MACE-MPA-0+D3(BJ) (machine-learned potential) predicts that trigonal Hf2SSe3 (P-3m1) (P-3m1 configuration, 12% heteroatomic pairs) has a ΔE relative to the P-3m1 ordered structure (25% unlike pairs) of -4.070 meV atom⁻¹.
DFT-PBEsol predicts that layered Li2MnO3 (C2/m) (+1.5% uniaxial strain along [100], other dimensions held) (remark: not the ground state) has an average nearest-neighbor distance of 1.939 Å, a minimum first-shell distance around O of 1.894 Å and a distance from O to its farthest first-shell neighbor of 2.172 Å.
DFT-PBEsol gives cubic FeCoMn2 (Fm-3m) (remark: doubtful) an E_form of 0.06 eV atom⁻¹.
PET-OMAD-S (machine-learned potential) gives cubic BaNbO3 a Voigt–Reuss–Hill shear modulus of 91.22 GPa, a polycrystalline Young's modulus (Hill) of 233.7 GPa, an elastic stiffness constant C11 of 337.0 GPa, an elastic stiffness constant C12 of 98.50 GPa, an elastic stiffness constant C44 of 76.16 GPa and a Poisson's ratio (Hill) of 0.281.